With PBEsol, with HSE06's band energies, we obtain for GaAl3N4 in Pm a magnitude of the Seebeck coefficient at an electron concentration of 10¹⁸ cm⁻³ in that model of 300 uV/K and a DOS effective mass m*d of electrons with HSE06 band energies of 0.29 m_e.